Simulation summary

Task: estimate the r2SCAN result for W6Fe7 in R-3m.
Answer: α_sol (flat surface) 36 %, visible light transmittance of a film 10 nm thick 14.8 %, plasmonic figure of merit −ε′/ε″ at 555 nm 0.07, power reflection coefficient at 555 nm 60 % and 555 nm reflectivity contrast between light polarizations 1 points

Q: What does r2SCAN give for Heusler AlZrCo2?
A: The α_sol (flat surface) is 51 %, the visible light transmittance of a film 10 nm thick is 24 %, the plasmonic figure of merit −ε′/ε″ at 532 nm is 0.00 and the power reflection coefficient at 532 nm is 46 %.

Q: What does r2SCAN give for antiperovskite RhMn3N?
A: The α_sol (flat surface) is 43 %, the visible light transmittance of a film 10 nm thick is 24 %, the plasmonic figure of merit −ε′/ε″ at 633 nm is 0.00, the power reflection coefficient at 633 nm is 52 %, the mean imaginary relative permittivity ε″ due to interband transitions in the 800–2500 nm range is 35.1 and the volume-normalized absorption cross-section of a small spherical particle in water, averaged over λ = 700–1350 nm is 5.3 μm² per μm³.

Task: estimate the r2SCAN result for NbRuB in Pmma.
Answer: α_sol (flat surface) 43 %, visible light transmittance of a film 10 nm thick 13 %, plasmonic figure of merit −ε′/ε″ at 633 nm 0.00, power reflection coefficient at 633 nm 58 %, 633 nm reflectivity contrast between light polarizations 5 points and mean imaginary relative permittivity ε″ due to interband transitions in the 800–2500 nm range 27.6

Task: estimate the r2SCAN result for β-GaCo.
Answer: α_sol (flat surface) 48 %, visible light transmittance of a film 10 nm thick 30 %, plasmonic figure of merit −ε′/ε″ at 250 nm 0.00 and power reflection coefficient at 250 nm 39 %

Task: estimate the r2SCAN result for antiperovskite Mn3PtN in Pm-3m.
Answer: α_sol (flat surface) 47 %, visible light transmittance of a film 200 nm thick 0.00 %, plasmonic figure of merit −ε′/ε″ at 555 nm 0.00 and power reflection coefficient at 555 nm 53 %

Q: What does r2SCAN+rVV10 give for In2TiMg in #123?
A: The α_sol (flat surface) is 41 %, the visible light transmittance of a film 10 nm thick is 13 %, the plasmonic figure of merit −ε′/ε″ at 633 nm is 0.00 and the power reflection coefficient at 633 nm is 56 %.

Q: What does PBEsol give for ZrCu2Te3 in #12 (wavelength: 633, thickness: 10)?
A: The α_sol (flat surface) is 58 %, the visible light transmittance of a film 10 nm thick is 29 %, the width of the photon-energy range with indefinite permittivity is 0.00 eV, the 633 nm reflectivity contrast between light polarizations is 4 points, the volume-normalized absorption cross-section of a small spherical particle in water, averaged over λ = 400–700 nm is 11.9 μm² per μm³ and the volume-normalized absorption cross-section of a small spherical particle in water, averaged over λ = 700–1350 nm is 3.24 μm² per μm³.